Calculated properties

1. gaseous SiF3(hfac), name: trifluoro(hexafluoroacetylacetonato)silane: binary-encounter-Bethe (BEB) theory on G0W0 levels//ωB97X-D3(BJ) (remark: not checked against measurements) total electron-impact ionization cross section Q_ion(100 eV) 22.6 Å², total electron-impact ionization cross section Q_ion(200 eV) 20.6 Å², total electron-impact ionization cross section Q_ion(500 eV) 13.5 Å², total electron-impact ionization cross section Q_ion(1000 eV) 8.61 Å²
2. gaseous HfCl2Br2, name: dibromodichlorohafnium: binary-encounter-Bethe (BEB) theory on G0W0 levels//ωB97X-D3(BJ) (remark: not checked against measurements) total electron-impact ionization cross section Q_ion(100 eV) 17.8 Å², total electron-impact ionization cross section Q_ion(200 eV) 13.5 Å², total electron-impact ionization cross section Q_ion(500 eV) 7.67 Å², total electron-impact ionization cross section Q_ion(1000 eV) 4.58 Å²
3. gaseous ScCl2(OtBu), name: (tert-butoxo)dichloroscandium: binary-encounter-Bethe (BEB) theory on Hartree-Fock orbitals with an ωB97M-V threshold (remark: not checked against measurements) total electron-impact ionization cross section Q_ion(100 eV) 20.3 Å², total electron-impact ionization cross section Q_ion(200 eV) 16.2 Å², total electron-impact ionization cross section Q_ion(500 eV) 9.56 Å², total electron-impact ionization cross section Q_ion(1000 eV) 5.81 Å²
4. gaseous RuMeF3, name: trifluoro(methyl)ruthenium: binary-encounter-Bethe (BEB) theory on G0W0 levels//ωB97X-D3(BJ) (remark: not checked against measurements; a ground state's spin is unsure) total electron-impact ionization cross section Q_ion(100 eV) 11.8 Å², total electron-impact ionization cross section Q_ion(200 eV) 10.4 Å², total electron-impact ionization cross section Q_ion(500 eV) 6.62 Å², total electron-impact ionization cross section Q_ion(1000 eV) 4.16 Å²
5. gaseous TaF5(thf), name: pentafluoro(tetrahydrofuran)tantalum: binary-encounter-Bethe (BEB) theory on G0W0 levels//ωB97X-D3(BJ) (remark: not checked against measurements) total electron-impact ionization cross section Q_ion(100 eV) 21.1 Å², total electron-impact ionization cross section Q_ion(200 eV) 18.4 Å², total electron-impact ionization cross section Q_ion(500 eV) 11.7 Å², total electron-impact ionization cross section Q_ion(1000 eV) 7.31 Å²
6. gaseous As(CF3)3, name: tris(trifluoromethyl)arsine: binary-encounter-Bethe (BEB) theory on G0W0 levels//ωB97X-D3(BJ) (remark: not checked against measurements) total electron-impact ionization cross section Q_ion(100 eV) 17.6 Å², total electron-impact ionization cross section Q_ion(200 eV) 16.1 Å², total electron-impact ionization cross section Q_ion(500 eV) 10.7 Å², total electron-impact ionization cross section Q_ion(1000 eV) 6.79 Å²